Simulation summary

Within B2GP-PLYP-D3(BJ)//ωB97X-D3(BJ), gaseous FeS (name: iron monosulfide) (remark: the triplet is spin-contaminated, so the true gap may differ much) is found to have an electronic energy of the S = 1 state relative to the S = 2 state of 0.96 eV.

gaseous RuHCl (name: chlorohydridoruthenium) was studied in PBE0-D3(BJ)//ωB97X-D3(BJ) (remark: a ground state's spin is unsure), where its electronic energy of the S = 1 state relative to the S = 2 state equals 0.07 eV.

gaseous CoCl2Br (name: bromodichlorocobalt) was studied in r2SCAN-D4//ωB97X-D3(BJ) (remark: the triplet is spin-contaminated, so the true gap may differ much), where its electronic energy of the S = 1 state relative to the S = 2 state equals 1.12 eV.

gaseous Ru(OMe)⁺ (quintet, cation of: methoxoruthenium) was studied in ωB97M-V//ωB97X-D3(BJ), where its electronic energy of the S = 1 state relative to the S = 2 state equals 0.16 eV.